DFT-PBEsol run on As1 Ga2 In2 Sb3 (space group P-4m2) finished: formation energy = -0.11 eV per atom
DFT-PBEsol run on N1 O2 Sr1 Ta1 (space group Ima2) finished: formation energy = -2.50 eV per atom
DFT-PBEsol run on Y2Pt2Sn (space group Immm) finished: formation energy = -1.10 eV per atom
r2SCAN+rVV10 run on Al1 Ge2 Ni1 Sr1 (space group I4mm) finished: formation energy = -0.45 eV per atom
optB86b-vdW run on Cu3 Ni1 Sc4 (space group P4/mmm) finished: formation energy = -0.35 eV per atom
rev-vdW-DF2 run on Br5 Ga1 Rb4 (space group I4) (remark: doubtful: it includes the strain energy of another functional's geometry) finished: formation energy = -1.72 eV per atom
DFT (LDA) run on TiNiP (space group P-6m2) finished: formation energy = -1.06 eV per atom
DFT-r2SCAN run on Nb1 Ni5 (space group Cmmm) finished: formation energy = -0.15 eV per atom
r2SCAN+SOC run on C2 N2 Ti3 V1 (space group Cmmm) finished: formation energy = -1.39 eV per atom
mBEEF run on W2P3 (space group P-6m2) finished: formation energy = -0.30 eV per atom
DFT-r2SCAN run on Al1 N2 Nb4 Si1 (space group P-6m2) finished: formation energy = -0.78 eV per atom
DFT-HSE06 run on Mg1 Ru2 V1 (space group P4/mmm) (remark: doubtful: it includes the strain energy of another functional's geometry) finished: formation energy = -0.38 eV per atom
optB88-vdW run on Pb5 S3 Se2 (space group R-3m) finished: formation energy = -0.72 eV per atom
DFT-PBEsol run on Al1 Ga1 In3 N8 Sc3 (space group P2/m) finished: formation energy = -0.81 eV per atom
DFT (LDA) run on Al4 Cu1 Pt1 Y2 (space group Amm2) (remark: doubtful: it includes the strain energy of another functional's geometry) finished: formation energy = -0.74 eV per atom
RPA@PBEsol run on Cr1 Mn2 Pt1 (space group P4/mmm) (remark: doubtful: it includes the strain energy of another functional's geometry) finished: formation energy = -0.22 eV per atom
BEEF-vdW run on Mo1 Se6 Sn1 Zr1 (space group R3) finished: formation energy = -0.61 eV per atom
DFT-HSE06 run on Al1 Ba1 Ga1 O4 (space group Cc) finished: formation energy = -2.74 eV per atom
DFT-HSE06 run on As6 Bi2 Sn3 (space group R3m) finished: formation energy = 0.01 eV per atom
PET-MAD-S 1.6 (machine-learned potential) run on Ir1 Ru7 (space group Fm-3m) finished: formation energy = 0.08 eV per atom
DFT (LDA) run on Rh1 W3 (space group Fm-3m) finished: formation energy = 0.24 eV per atom
DFT-r2SCAN run on Al1 Mg1 Rh1 (space group P-62m) finished: formation energy = -0.61 eV per atom
DFT-PBEsol run on Ag1 Mo1 Pt1 (space group I4mm) finished: formation energy = 0.01 eV per atom
DFT-PBEsol run on W2CuPd3 (space group Pmm2) finished: formation energy = 0.00 eV per atom